Computed values

Calculations on Ge2Si (I41/amd) (+3% biaxial strain in the (001) plane) with DFT-PBEsol (remark: doubtful) yield a c-axis lattice thermal conductivity at 300 K of 31.79 W/(m K). With DFT-PBEsol, we obtain for cristobalite-type BPO$_{4}$ (remark: doubtful) a c-axis lattice thermal conductivity at 300 K of 42.80 W/(m K).